DFT results

In2Ga3P5 (Imm2), -0.8% biaxial strain in the (100) plane; r2SCAN (remark: doubtful); electron effective mass: 0.13 electron masses